compound, system, theory, remark, result
F/Al(110) at a coverage of 2.2 atoms/nm², "recoil ejection of AlF from the surface, outward momentum normal to the surface imparted to the entire AlF moiety, attached via 7 Al–Al bonds with its Al lying 1.67 Å beneath the topmost atom, 0.90 nm² simulation cell, 0 K", RPBE on r2SCAN geometries, the same calculation in r2SCAN missed its lab check on differences between elements' cohesive energies, energy required to fully detach neutral AlF without re-optimisation of either fragment 1.68 eV
"rearranged amorphous SiO2 with OH, then modified by adding 2.8 HCl per nm²", "recoil ejection of Cl from the surface, kick along the outward normal to the Cl atom, which has no covalent bonds to the surface and lies 0.25 Å below the highest atom, 1.45 nm² cell at 0 K", r2SCAN, "not checked against measurements; it's an ion on the surface but leaves neutral, so this includes moving an electron; a learned potential made the glass", vertical dissociation energy for removing a neutral chlorine atom at fixed geometry 5.65 eV
"initially bare amorphous HfO2, then modified (O replaced by 2 F: 0.8 per nm²)", "recoil ejection of F from the surface, kick along the outward normal to the F atom, which has 2 F-Hf bonds to the surface and lies 0.57 Å below the highest atom, 1.19 nm² cell at 0 K", RPBE on r2SCAN geometries, not checked against measurements; a learned potential made the glass, vertical dissociation energy for removing a neutral fluorine atom at fixed geometry 7.02 eV
HF-modified Si(100) (1.7 HF nm⁻² added to the bare p(2×2) buckled-dimer surface), "recoil ejection of SiF from the surface, outward momentum normal to the surface imparted to the entire SiF moiety, attached via 3 Si–Si bonds with its Si lying 1.50 Å beneath the topmost atom, 1.18 nm² simulation cell, 0 K", r2SCAN, this method missed its lab check on differences between elements' cohesive energies, energy required to fully detach neutral SiF without re-optimisation of either fragment 6.26 eV
H/Mo(110) at a coverage of 10.7 atoms/nm², "recoil ejection of H from the surface, outermost surface H, 3-fold coordinated to Mo, kicked straight out along the normal, lateral cell area 0.84 nm², 0 K", PBEsol on r2SCAN geometries, the same calculation in r2SCAN missed its lab check on differences between elements' cohesive energies, vertical dissociation energy for removing a neutral hydrogen atom at fixed geometry 3.27 eV
"initially bare α-Al2O3(0001), then modified (added HF: 0.7 per nm²)", "recoil ejection of F from the surface, T = 0 K, cell area A = 1.37 nm², outward recoil ⊥ surface, outermost F bound to 1 surface Al", r2SCAN+rVV10 on r2SCAN geometries, not checked against measurements, vertical dissociation energy for removing a neutral fluorine atom at fixed geometry 7.33 eV
"rearranged form of amorphous Si3N4 with NH2 and NH, then modified (added HCl: 0.9 per nm²)", "recoil ejection of SiCl from the surface, kick along the outward normal to the group SiCl as a whole, which has 3 Si-N bonds to the surface and whose Si lies 2.31 Å below the highest atom, 1.16 nm² cell at 0 K", RPBE on r2SCAN geometries, not checked against measurements; a learned potential made the glass, energy required to fully detach neutral SiCl without re-optimisation of either fragment 10.96 eV